Computed values

Hf2ZrTiN4 [P2/m], W substituting for Ti, 1 in 4; SCAN; density of electronic states g(E) within roughly 0.4 eV on either side of the Fermi level: 0.346 states/eV per atom
γ-TiAl [P4/mmm], Zr substituting for Ti, 6.25% Zr; PBE; density of electronic states g(E) within roughly 0.4 eV on either side of the Fermi level: 0.861 states/eV per atom
RuNiSi$_4$ [P4/mmm], $\mathrm{Pd_{Ru}}$, 1-in-4 replacement; PBEsol; density of electronic states g(E) within roughly 0.4 eV on either side of the Fermi level: 0.275 states/eV per atom
Hf$_2$Ti$_2$CN [Pm], substitutional vanadium on the hafnium site (next to 2 C and 1 N), x_V = 25%; PBE; density of electronic states g(E) within roughly 0.4 eV on either side of the Fermi level: 0.541 states/eV per atom
InGa$_3$N$_4$ [Pm$\bar{3}$m]; LDA (remark: doubtful); density of electronic states g(E) within roughly 0.4 eV on either side of the Fermi level: 0.077 states/eV per atom
TiNb$_3$ [Fm$\bar{3}$m]; PBEsol; density of electronic states g(E) within roughly 0.4 eV on either side of the Fermi level: 1.638 states/eV per atom
Zr$_3$VC$_2$N$_2$ [C2/m]; revTPSS; density of electronic states g(E) within roughly 0.4 eV on either side of the Fermi level: 0.355 states/eV per atom
CrWMoO9 [P2/m]; PBE; density of electronic states g(E) within roughly 0.4 eV on either side of the Fermi level: 0.243 states/eV per atom
ZrTa$_2$C$_3$ [Immm], neutral $\mathrm{V_{C}}$ (site 2 of 2), 30-atom supercell; r2SCAN; density of electronic states g(E) within roughly 0.4 eV on either side of the Fermi level: 0.281 states/eV per atom
Ge4SnC3 [P3m1]; PBE; density of electronic states g(E) within roughly 0.4 eV on either side of the Fermi level: 0.171 states/eV per atom
PtAu [P4/mmm], neutral $\mathrm{V_{Pt}}$, 32-atom supercell; PBE (remark: doubtful); density of electronic states g(E) within roughly 0.4 eV on either side of the Fermi level: 0.784 states/eV per atom
Cu3Au-type Pt$_3$Pb, $\mathrm{Al_{Pb}}$, 1-in-8 replacement; PBEsol (remark: doubtful); density of electronic states g(E) within roughly 0.4 eV on either side of the Fermi level: 0.342 states/eV per atom